Calculated properties

Formula	Symmetry	Functional	Bulk modulus K [GPa]
Nb2Zr2C3	#12	r2SCAN+rVV10	211
CoCuS4	#14	r2SCAN	99
Bi2S3O12	#15	r2SCAN	40
Nb5W	Cmmm	r2SCAN	194
CuHf2Si2	#12	r2SCAN	163
SnCdCs2Te4	#121	r2SCAN	16
Na2BaSnS4	I-42m	r2SCAN	33
V2Mg3O8	#64	r2SCAN	120